{"compound": "FeTcTi2", "space_group": "R-3m", "system": "(01-18)-oriented surface", "method": "r²SCAN", "γ_surf [J/m^2]": 2.50}
{"compound": "Mg3In4Se9", "space_group": "C2", "system": "(20-1) surface", "method": "r2SCAN+rVV10", "γ_surf [J/m^2]": 0.63}
{"compound": "Ba4Bi4Ti", "space_group": "P-43n", "system": "(100)-oriented surface", "method": "r2SCAN+rVV10", "remark": "may be polar", "γ_surf [J/m^2]": 0.55}
{"compound": "CsFeNi3O8", "space_group": "R-3m", "system": "(0001)-oriented surface", "method": "r2SCAN+U", "remark": "may be polar", "γ_surf [J/m^2]": 0.49}
{"compound": "cubic antiperovskite Ca3OSi", "system": "(110)-oriented surface", "method": "r²SCAN", "γ_surf [J/m^2]": 0.86}
{"compound": "S6SiW2", "space_group": "P2", "system": "(102)-oriented surface", "method": "r2SCAN+rVV10", "γ_surf [J/m^2]": 0.66}
{"compound": "O3SrTa", "space_group": "Pnma", "system": "(121)-oriented surface", "method": "r²SCAN", "γ_surf [J/m^2]": 1.33}
{"compound": "Ag3Ge5P6", "space_group": "I-43m", "system": "(110)-oriented surface", "method": "r²SCAN", "remark": "may be polar", "γ_surf [J/m^2]": 0.96}
{"compound": "Ge2IrNi", "space_group": "P21", "system": "(101)-oriented surface, spin-unpolarized", "method": "r2SCAN+rVV10", "γ_surf [J/m^2]": 0.86}
{"compound": "Co3Fe4", "space_group": "R-3m", "system": "(10-17)-oriented surface", "method": "r²SCAN", "γ_surf [J/m^2]": 2.61}
{"compound": "AuCaH", "space_group": "Cmcm", "system": "(021)-oriented surface", "method": "r²SCAN", "γ_surf [J/m^2]": 0.57}
{"compound": "CrNbO4", "space_group": "Pbcn", "system": "(110)-oriented surface", "method": "r²SCAN", "γ_surf [J/m^2]": 1.41}
{"compound": "InTe", "space_group": "R3m", "system": "(0001)-oriented surface", "method": "r2SCAN+rVV10", "γ_surf [J/m^2]": 0.12}
{"compound": "AcBaCu4", "space_group": "C2/m", "system": "(100)-oriented surface", "method": "r²SCAN", "γ_surf [J/m^2]": 0.71}
{"compound": "CsF2GaO", "space_group": "Pbcm", "system": "(010)-oriented surface", "method": "r²SCAN", "γ_surf [J/m^2]": 0.17}
{"compound": "ZrTaC", "space_group": "F-43m", "system": "(111) surface", "method": "r²SCAN", "γ_surf [J/m^2]": 2.31}
{"compound": "MnPd15S16", "space_group": "C2/m", "system": "(100)-oriented surface", "method": "r²SCAN", "γ_surf [J/m^2]": 0.95}
{"compound": "NiPZn", "space_group": "P4/nmm", "system": "(211)-oriented surface, spin-unpolarized", "method": "r²SCAN", "γ_surf [J/m^2]": 1.04}
{"compound": "C49O", "space_group": "R3m", "system": "(10-10)-oriented surface", "method": "r²SCAN", "remark": "may be polar", "γ_surf [J/m^2]": 3.84}
{"compound": "CaO", "space_group": "P63/mmc", "system": "(21-30)-oriented surface", "experiment": "CaO (Fm-3m): mean surface energy = 1.31 J/m² (heat of solution)", "method": "r²SCAN", "γ_surf [J/m^2]": 0.89}
{"compound": "O12Pa3TlY2", "space_group": "P-3m1", "system": "(01-12)-oriented surface", "method": "r²SCAN", "γ_surf [J/m^2]": 0.87}
{"compound": "Ba4BiSe3", "space_group": "Pm-3m", "system": "(100)-oriented surface", "method": "r2SCAN+rVV10", "γ_surf [J/m^2]": 0.38}
{"compound": "K3Sc7Zr3S15", "space_group": "Cm", "system": "(001) surface", "method": "r²SCAN", "γ_surf [J/m^2]": 0.36}
{"compound": "Lu2HfSnS6", "space_group": "R3", "system": "(0001) surface", "method": "r2SCAN+rVV10", "remark": "may be polar", "γ_surf [J/m^2]": 0.54}